Crystal; Case; Method; Remark; Result
hydroxylated (101) surface of α-cristobalite SiO2, 4.9 OH nm⁻², all single silanols; "reaction O-SiH(NMe2)2* + N2O → O-Si(NMe2)2(OH)* + N2 (oxidant's insertion; following O-H* + SiH(NMe2)3 → O-SiH(NMe2)2* + HNMe2; the grafted Si is bonded to one O of the surface), 1.63 nm² simulation cell"; ωB97M-V//r2SCAN+rVV10 with a CCSD(T) cluster correction; not checked against measurements; "activation barrier (from the adsorbed state) 2.29 eV; transition-state energy (relative to the separated reactants) 1.94 eV; reverse barrier (from the adsorbed products) 6.73 eV; overall barrier (largest rise from any state to a later one, desorption included) 2.29 eV"
bare Si(100), with buckled dimers (p(2×2)); reaction Ge2H6 → GeH2(GeH3)* + H*, 1.18 nm² cell; r2SCAN+rVV10; "this method missed its lab check on barriers; a lower path may exist"; "activation barrier (from the adsorbed state) 0.19 eV; transition-state energy (relative to the separated reactants) -0.52 eV"